Within r²SCAN+rVV10, TaAg3Se3S (space group R3m) is found to have a rms displacement at 298 K (Ag, c) of 0.192 Å, a rms displacement at 298 K (Ag, perpendicular to c) of 0.191 Å, a rms displacement at 298 K (Ta, c) of 0.115 Å, a rms displacement at 298 K (Ta, perpendicular to c) of 0.115 Å, a rms displacement at 298 K (Se, c) of 0.160 Å and a rms displacement at 298 K (Se, perpendicular to c) of 0.150 Å.

silver gallium telluride (space group R3m) was studied in r²SCAN+rVV10 (remark: may be too low, without LO-TO splitting), where its highest phonon frequency equals 229 cm-1.